r2SCAN with independent particles and HSE06's gap, where absorption reaches 1 per μm predicts that Ga4Ge2As4H5BrCl4 (P3m1, No. 156) has an E(α = 1 μm⁻¹) of 1.60 eV.

r²SCAN gives MnFe2Rh (F-43m) a magnetic moment per atom of 2.6 μB per atom.

r²SCAN predicts that GaPON2 (P21, No. 4) has a ΔEf of -1.1 eV/atom.

r²SCAN predicts that the (112) surface of FeCoBe2 (I4/mmm) has a surface energy of 2.3 J/m^2.